DFT results

1. triclinic Au4Ag2Pt9 (No. 2): SOGGA (remark: doubtful: it includes the strain energy of another functional's geometry) E_mix (ref. Pt3Au2 and Pt3Ag2, both R-3m) -9.548 meV per atom